First-principles data

Crystal, Symmetry, Functional, ΔH_mix relative to Zr2N2Se (P63/mmc) and Zr2N2Te (P63/mmc) [meV atom⁻¹]
monoclinic Zr4N4TeSe, C2/m, r2SCAN, 16.96